Computed values

At the SG4 level, BiBr4HgSnTl in Cm (remark: doubtful: it relaxed to a cell whose proportions differ from the given one's by over 8%) shows an E_form of -0.55 eV atom⁻¹.
According to r²SCAN, AuBiOSe in Cmme has an E_form of -0.66 eV atom⁻¹.
According to HISS, InAl3Sb4 in Pmm2 has an atomic volume of 30.2 Å³/atom.
According to HISS, Cu3PdPt2 in P4/mmm has a D(E) averaged from about 0.2 eV below to about 0.2 eV above EF of 0.319 states/eV per atom.
According to GFN1-xTB (tight binding), 2H-aluminum monophosphide ((0001) biaxial strain, ε = -1.6%) has an E_strained − E_unstrained of 5.540 meV per atom and a direction-averaged in-plane stress σip (positive for tension) of -2.664 GPa.
At the MGGAC level, ordered Mg2Si0.5Ge0.5O4 in F-43m shows a calculated electronic band gap of 5.26 eV.
At the PET-OMat-S (machine-learned potential) level, AgCuSe3Si in P21 shows an E_form of -0.27 eV atom⁻¹.
According to r²SCAN, TiW5Sb2 in P-4m2 has an E_form of 0.25 eV atom⁻¹.
According to r²SCAN+D3(BJ), ordered CdS0.8Te0.2 in R3m (remark: doubtful: it includes the strain energy of another functional's geometry) has an E_form of -0.73 eV atom⁻¹.
At the rMS-RPBEl level, AgLaSSe in P3m1 shows a calculated smallest valence-to-conduction band gap at the same k-point of 2.008 eV.
At the PET-OMat-S (machine-learned potential) level, RuZr3 in Immm shows an E_form of -0.31 eV atom⁻¹.
According to Tersoff (force field), CSi3 in Pmn21 (-1.5% biaxial strain parallel to (100), zero out-of-plane strain) has an E_strained − E_unstrained of 7.830 meV per atom and a direction-averaged in-plane stress σip (positive for tension) of -6.031 GPa.
According to GGA-PBEsol, zinc-blende ZnS in F-43m has a ν (Hill average) of 0.307, a longitudinal wave velocity of the polycrystalline aggregate of 5.466 km/s, a polycrystalline shear wave velocity of 2.883 km/s and an elastic Debye temperature θD of 358.1 K. When ZnS (F-43m) is measured, the Poisson's ratio is 0.28 (multispectral grade), the longitudinal speed of sound is 5.38 km/s (sphalerite, isotropic polycrystalline average), the transverse speed of sound is 2.56 km/s (sphalerite, mean value for mineral) and the Debye temperature is 350 K (zinc blende, from elastic constants).
According to GGA-PBEsol, B31 nickel monosilicide ([001] axis strained uniaxially by -1%) has a D(E) averaged from about 0.2 eV below to about 0.2 eV above EF of 0.245 states/eV per atom, an E_strained − E_unstrained of 0.514 meV per atom and a longitudinal stress in uniaxial tension (+) or compression (−) of -1.463 GPa.
At the r²SCAN level, Al2GaMgZn in I4mm shows an E_form of -0.06 eV atom⁻¹.
At the r²SCAN+D3(BJ)-ATM level, tribarium tungstate (Ba3WO6) in C2/m (remark: doubtful: it includes the strain energy of another functional's geometry) shows an E_form of -2.95 eV atom⁻¹.
According to GGA-PBEsol, BiO8SbV2 in P2 has a static dielectric constant of 18.7.
At the PET-OMAD-S (machine-learned potential) level, AuBa2N in R3m shows an atomic volume of 27.1 Å³/atom.
According to r²SCAN, CdNi6Ta in P4/mmm has an atomic volume of 12.2 Å³/atom.
At the r²SCAN+rVV10 level, GeRb2Se4Zn in I-42m ((100) biaxial strain, ε = -3%) shows an atomic volume of 26.4 Å³/atom.
At the MACE-MPA-0 (machine-learned potential) level, PtRhTi2 in P4/mmm shows a max. Γ phonon freq. (computed cell) of 270.3 cm^-1.
At the HSE level, ScAlTa2O8 in Cmmm shows an a-axis length of 6.461 angstrom, a lattice constant b of 6.710 angstrom, a unit-cell edge length c of 6.116 angstrom, a ρ of 7.037 g cm⁻³ and a mean NN distance of 1.956 angstrom.
According to r²SCAN+D3(BJ)+SOC, Au6In3Nb2Ta in Cmmm has an atomic volume of 18.1 Å³/atom.
At the r²SCAN level, CsRbCdZn2O4 in Cm shows a static dielectric constant of 12.6.
At the HSE level, Ba3O6Pd2Ra in C2 shows a calculated electronic band gap of 1.66 eV.
At the HSE level, CoIrNi4Cu2 in I4/mmm shows an E_form of -0.02 eV atom⁻¹.
At the HSE level, SrMgInZn in R3m shows a calculated electronic band gap of 0.00 eV.
At the RPA@PBEsol level, RhAu3 in Pm-3m (remark: doubtful: it includes the strain energy of another functional's geometry) shows an E_form of 0.16 eV atom⁻¹.
According to r²SCAN, FeRuTaZn in F-43m has a calculated electronic band gap of 0.00 eV.
According to SevenNet-l3i5 (machine-learned potential), ZnPtH6 in R-3 has a lowest ω_opt(Γ) (< 0 if imaginary) of 53.46 cm^-1.
At the r²SCAN level, ordered Sn2.5Ge0.5C2 in Imm2 shows a ρ of 6.552 g cm⁻³, a mean NN distance of 2.192 angstrom, an a-axis length of 3.684 angstrom, a lattice constant b of 18.45 angstrom, a unit-cell edge length c of 5.328 angstrom and a mean separation ⟨d⟩ between carbon and its 4 closest neighbors of 2.209 angstrom.
At the r²SCAN level, Br6CsSbZn in P312 (remark: doubtful) shows an electron effective mass m* of 1.10 m₀.